Computed values

PtRu in contact with a-Al$_{2}$O$_{3}$; r2SCAN with HSE06 band edges (remark: a learned potential made the glass; doubtful); hole barrier: 3.47 eV
MgSc in contact with a-Al$_{2}$O$_{3}$; r2SCAN with HSE06 band edges (remark: a learned potential made the glass; doubtful); hole barrier: 4.99 eV
a-Al$_{0.5}$Ta$_{0.5}$O$_{1.71}$N$_{0.19}$ gate dielectric on 4H-SiC; r2SCAN with hybrid band edges (remark: a learned potential made the glass); hole barrier: 1.97 eV
a-Al$_{0.7}$Sn$_{0.3}$O$_{1.2}$N$_{0.3}$ gate dielectric on GaN; r2SCAN with hybrid band edges (remark: a learned potential made the glass); hole barrier: 0.687 eV
GaY on amorphous ZrO2; r2SCAN with HSE06 band edges (remark: a learned potential made the glass; doubtful); hole barrier: 4.29 eV
V3Nb on amorphous ZrO2; r2SCAN with HSE06 band edges (remark: a learned potential made the glass; doubtful); hole barrier: 4.12 eV
Au$_{3}$Ca in contact with a-SiO$_{2}$; r2SCAN with HSE06 band edges (remark: a learned potential made the glass; doubtful); hole barrier: 5.81 eV
IrMg on amorphous ZrO2; r2SCAN with HSE06 band edges (remark: a learned potential made the glass; doubtful); hole barrier: 4.26 eV
CoCu on amorphous HfSiO4; r2SCAN with HSE06 band edges (remark: a learned potential made the glass; doubtful); hole barrier: 4.37 eV
a-Ca$_{2}$Sc$_{2}$O$_{5}$ gate dielectric on 4H-SiC; r2SCAN with hybrid band edges (remark: a learned potential made the glass); hole barrier: 2.24 eV
W3Tc on amorphous HfO2; r2SCAN with HSE06 band edges (remark: a learned potential made the glass; doubtful); hole barrier: 3.90 eV
LaPt in contact with a-Al$_{2}$O$_{3}$; r2SCAN with HSE06 band edges (remark: a learned potential made the glass; doubtful); hole barrier: 4.94 eV
Ti$_{3}$Pt in contact with a-HfO$_{2}$; r2SCAN with HSE06 band edges (remark: a learned potential made the glass; doubtful); hole barrier: 4.23 eV
NiZr in contact with a-Al$_{2}$O$_{3}$; r2SCAN with HSE06 band edges (remark: a learned potential made the glass; doubtful); hole barrier: 4.62 eV
a-Ti$_{0.7}$Nb$_{0.3}$O$_{2.15}$ gate dielectric on 4H-SiC; r2SCAN with hybrid band edges (remark: a learned potential made the glass); hole barrier: 2.26 eV
Sb on amorphous HfSiO4; r2SCAN with HSE06 band edges (remark: a learned potential made the glass; doubtful); hole barrier: 4.18 eV
Cr$_{3}$Zr in contact with a-HfO$_{2}$; r2SCAN with HSE06 band edges (remark: a learned potential made the glass; doubtful); hole barrier: 4.19 eV
a-PYO$_{4}$ gate dielectric on 4H-SiC; r2SCAN with hybrid band edges (remark: a learned potential made the glass); hole barrier: 2.39 eV
Au in contact with a-ZrO$_{2}$; r2SCAN with HSE06 band edges (remark: a learned potential made the glass; doubtful); hole barrier: 3.01 eV
Pt$_{3}$Sb in contact with a-ZrO$_{2}$; r2SCAN with HSE06 band edges (remark: a learned potential made the glass; doubtful); hole barrier: 3.15 eV
a-Ca$_{0.8}$Hf$_{0.2}$O$_{1.2}$ gate dielectric on GaN; r2SCAN with hybrid band edges (remark: a learned potential made the glass); hole barrier: 0.716 eV
MnZr in contact with a-Al$_{2}$O$_{3}$; r2SCAN with HSE06 band edges (remark: a learned potential made the glass; doubtful); hole barrier: 4.76 eV
a-Ta$_{0.7}$Si$_{0.3}$O$_{2.35}$ gate dielectric on GaN; r2SCAN with hybrid band edges (remark: a learned potential made the glass); hole barrier: 1.58 eV
WZr on amorphous Al2O3; r2SCAN with HSE06 band edges (remark: a learned potential made the glass; doubtful); hole barrier: 4.66 eV